We ran PBE0-D3(BJ) on the gas-phase reaction RhCl(CO)2 → Rh(CO)2 + Cl (remark: not checked against measurements) and found that its reaction enthalpy Δ_rH at T = 298 K is 359.6 kJ mol⁻¹ and its entropy change on reaction at a temperature of 298 K and a pressure of 1 bar is 134 J/(mol K).
We ran DFT-PBEsol on a coherent epitaxial Nb layer on a one-monolayer-thick MoS2 sheet (remark: the same calculation in r2SCAN+rVV10 missed its lab check on wetting) and found that its energy change per atom on transferring metal from its unstrained bulk to monolayer 1 (negative when it wets) is 1.51 eV, its energy per atom to add ML 2, referenced to strain-free bulk metal is 0.01 eV, its energy per atom to add ML 3, referenced to strain-free bulk metal is 0.00 eV and its Δγ for the first monolayer, bulk-metal reference is 2.83 J/m².
When H interstitial near the amorphous HfO2/amorphous InGaZnO4 interface (within amorphous HfO2, 0.3 Å off interface 1, attached to 1 O in charge state q = +1, to 1 In and 1 Zn in charge state q = -1) is calculated with DFT-HSE06 (remark: one site in one model; one charge is only metastable; its depth differs with its charge; this method missed its lab check), the Fermi level above the amorphous InGaZnO4 VBM at which charge states +1 and -1 have equal formation energy is 3.60 eV, the E_C − E_t (+1/-1, a-InGaZnO4) is -0.98 eV, the Fermi level above the amorphous HfO2 VBM at which charge states +1 and -1 have equal formation energy is 3.33 eV and the E_C − E_t (+1/-1, a-HfO2) is 2.22 eV.
We ran RPBE on r2SCAN+rVV10 geometries on one Pd atom on free-standing monolayer 1H-WSe2 with two neighbouring Se vacancies in the upper face (remark: the same calculation in r2SCAN+rVV10 missed its lab check) and found that its binding energy at the global-minimum site with respect to the free atom, positive if bound is 3.34 eV, its saddle-point energy for permeation relative to the free atom is 1.06 eV, its energy at the most stable site relative to an adatom on the pristine sheet is -2.18 eV and its E_TS for penetration vs. adatom on the pristine sheet is 2.22 eV.
We ran HSE06//r2SCAN+rVV10 on the removal of one surface atom as GeO(g) on H/Si0.5Ge0.5(100)-(2×1) (one H per dimer atom) + 13.1 O(ads) per nm² (periodic surface cell, 1.23 nm² in area) (remark: not checked against measurements; a rebuilt layer, which a real surface needn't reach; an upper bound; one random arrangement of the alloy) and found that its lowest removal energy found among the sites, with any ligands supplied by the surface is 4.02 eV.
When an O atom (neighbours Zn at 1.87 Å (which has 4 O), In at 2.16 Å (6 O), In at 2.25 Å (5 O), In at 2.26 Å (5 O); 2.75 Å from the defect) at an O vacancy (charge +2; the missing O was bonded to 3 In and 1 Zn; nearest metals In at 2.2 Å, In at 2.2 Å, In at 2.4 Å, Zn at 2.9 Å and In at 3.6 Å) in amorphous indium gallium zinc oxide with an atomic ratio of In:Ga:Zn = 2:1:1 is calculated with DFT-r2SCAN (remark: not checked against measurements; a learned potential made the glass; includes a lasting rearrangement of the glass; without the cell's charged background, about 0.2 eV higher per unit of positive charge; with the core hole its sign may differ), the O 1s BE shift (initial state only) vs. mean O BE of the defect-free film is 0.79 eV and the O 1s binding energy shift without final-state effects, relative to the same atom in the absence of the defect is 0.85 eV.
When AlCl3 on unpassivated amorphous HfO2 (molecular adsorbate, areal density 0.84 nm⁻²) is calculated with HSE06-D3//r2SCAN+rVV10 (remark: not checked against measurements; one small patch, and a learned potential made the glass), the energy of adsorption from half an isolated Al2Cl6 molecule is -3.15 eV.
When single Al atom on freestanding pristine monolayer 1T-PtS2 (at its adsorption site) is calculated with r2SCAN+rVV10 (remark: this method missed its lab check), the magnitude of z relative to the sheet midplane is 2.73 Å.
When substitutional O on the C site in 4H-carborundum (C(h) site, total magnetization 0 μ_B (q = +2) and 1 μ_B (q = +1)) is calculated with DFT-HSE06 (remark: such energies were too low in their lab check), the vertical photoluminescence energy for electron capture at charge +2 is 0.61 eV, the vertical electron photoionization energy of the defect in charge state +1 is 1.70 eV, the classical (Franck-Condon) emission energy for radiative hole capture at charge +1 is 1.44 eV and the vertical valence-band-to-defect transition energy, initial charge +2 is 2.54 eV.
We ran transition-state theory on r2SCAN+rVV10 on the reaction [C4H9S]* + Hf(NMe2)4 → NMe2* + [C4H9S]Hf(NMe2)3 (Hf(NMe2)4 = tetrakis(dimethylamido)hafnium) at a full inhibitor layer of butanethiol (bound by BuSH → C4H9S* + H*; 5.1 per nm²), less one molecule per cell, on bare TiSi2 (C54) (001) (1.57 nm² periodic slab, gas held at 10 Pa) (remark: not checked against measurements; from a constrained structure, not a true saddle; the slab has a lower form; the true top may be higher; with estimated vibrations) and found that its common logarithm of the net per-site reaction rate in s⁻¹ at 150 °C, competition from other reactions ignored is -24.9, its common logarithm of the net per-site reaction rate in s⁻¹ at 250 °C, competition from other reactions ignored is -21.5 and its common logarithm of the net per-site reaction rate in s⁻¹ at 350 °C, competition from other reactions ignored is -19.2.
We ran r2SCAN-D4//ωB97X-D3(BJ) on the gas-phase dissociation NiCp(OH) → Ni(OH) + Cp (remark: not checked against measurements) and found that its bond dissociation energy at 0 K is 3.67 eV.
We ran r2SCAN with spin–orbit coupling on bcc calcium metal (remark: not checked against measurements; the lattice has imaginary phonons at 295 K in one or more functionals) and found that its S_F, summed over both spins is 27.8 Å⁻², its Fermi velocity averaged over the Fermi surface is 5.26 ×10⁵ m/s and its electronic density of states at the Fermi energy, N(E_F) is 1.54 states/(eV atom).